| Compound | Symmetry | System | Theory | Remark | Result |
|---|---|---|---|---|---|
| trigonal titanium vanadium nitride (TiVN) | P3m1 | - | DFT (PBEsol) | - | V/N 11.1 A^3/atom |
| monoclinic strontium lead titanium oxide (SrPb$_{2}$Ti$_{3}$O$_{9}$) | Pm | $\mathrm{V_{Pb}}^{0}$ center (site 1 of 2), 30-atom supercell, referenced to the pure elements | DFT (PBEsol) | - | energy of formation 4.04 eV |
| CaPt2GeSi | P4/nmm | neutral Pt interstitial, 30-atom cell, from the pure elements | WC | doubtful: it includes the strain energy of another functional's geometry | energy of formation 1.01 eV |
| tetragonal Al$_{4}$CN$_{2}$O | I$\bar{4}$2m | - | DFT (PBEsol) | - | calculated maximum bandgap in the neighbourhood of the Fermi energy 1.869 eV; calculated HOMO-LUMO energy gap ΔE$_{HL}$ 1.869 eV |
| trigonal PdNiSn$_{2}$ intermetallic | P$\bar{3}$m1 | - | DFT (PBEsol) | - | formation energy per atom -0.42 eV atom⁻¹ |
| monoclinic iron cobalt arsenide (FeCoAs$_{4}$) | P2/m | $\mathrm{V_{As}}^{0}$ center (next to 1 As, 2 Co and 1 Fe), 24-atom host supercell | DFT (PBEsol) | doubtful: the average over energy may be far from the value at the Fermi level itself, and can even change the other way | DOS within ~0.4 eV of E$_{F}$ 0.444 states/eV per atom |
| orthorhombic vanadium chromium gallium selenide (V$_{2}$Cr$_{2}$GaSe$_{8}$) | Imm2 | (110) surface, 5.0 Å thick layer | r²SCAN+rVV10 | - | work function 5.40 eV |
| monoclinic indium iron selenide (In$_{7}$FeSe$_{8}$) | Pm | pair arrangement: intermediate | BEEF-vdW | doubtful: the moment doesn't fit the electron count, so bands are partly filled on this k-mesh | total magnetization of the cell 7.589 Bohr magnetons; max. atomic spin moment m$_{s}$ 3.187 Bohr magnetons |
| tetragonal zirconium selenide (Zr$_{3}$Se) | I$\bar{4}$ | (110) surface, 7.8 Å thick layer | HSE06 hybrid DFT | - | calculated band-gap energy 0.00 eV |
| orthorhombic ordered Sn$_{0.25}$Si$_{0.75}$ | Imm2 | (010) surface, H-terminated 6.6 Å slab | r²SCAN+rVV10 | - | E$_{vac}$ − E$_{CBM}$ 3.71 eV |
| monoclinic silver gold sulfide (AgAuS) | P2$_{1}$/m | - | HSE06+D3(BJ) | - | calculated maximum bandgap in the neighbourhood of the Fermi energy 0.877 eV; calculated HOMO-LUMO energy gap ΔE$_{HL}$ 0.877 eV |
| monoclinic yttrium iridium silicide (Y$_{2}$IrSi$_{2}$) | C2/m | (010) surface, 4.2 Å thick layer | r2SCAN meta-GGA | - | mean nearest-neighbour (NN) spacing 2.564 angstrom; film thickness t from the outermost nuclear positions 2.452 angstrom; shortest interatomic distance d$_{min}$ 2.349 angstrom |